Within r2SCAN+rVV10, ZrSe₂S in No. 11 is found to have a magnetization M of 0.00 μB/atom.
intermetallic MgWRu₂ in No. 225 was studied in DFT (r2SCAN), where its magnetization M equals 0.00 μB/atom.
Within DFT (r2SCAN), intermetallic NaRhCd₃ in No. 65 is found to have a magnetization M of 0.00 μB/atom.
As16S17 in P1 was studied in HSE06+D3, where its magnetization M equals 0.00 μB/atom.
bismuth zinc oxide (Bi₂ZnO₅) in No. 61 was studied in DFT (r2SCAN), where its magnetization M equals 0.00 μB/atom.
Within DFT (r2SCAN), Y3Si in Pnma (remark: the magnetic order is undecided) is found to have a magnetization M of 0.28 μB/atom.
Al2O3 in R-3 was studied in DFT (r2SCAN), where its magnetization M equals 0.00 μB/atom.
zinc scandium nitride (ZnSc₃N₂) in No. 194 was studied in DFT (r2SCAN), where its magnetization M equals 0.03 μB/atom.
Al₆C₃N₂ in No. 166 was studied in DFT (r2SCAN), where its magnetization M equals 0.00 μB/atom.
Li3RhAl4 in I4/mmm was studied in DFT (r2SCAN), where its magnetization M equals 0.00 μB/atom.
scandium nickel silicide (ScNi₂Si₂) in No. 139 was studied in DFT (r2SCAN), where its magnetization M equals 0.00 μB/atom.
hafnium nickel arsenide (Hf₂NiAs) in No. 11 was studied in DFT (r2SCAN), where its magnetization M equals 0.00 μB/atom.
Ni2HfO4 in Fd-3m was studied in r2SCAN+U, where its magnetization M equals 0.57 μB/atom.
Within DFT (r2SCAN), intermetallic YPd₄Al₈ in No. 139 is found to have a magnetization M of 0.00 μB/atom.
Within DFT (r2SCAN), T2-V₅SiB₂ is found to have a magnetization M of 0.00 μB/atom.
NaAl(CO₃)(OH)₂ in No. 74 was studied in DFT (r2SCAN), where its magnetization M equals 0.00 μB/atom.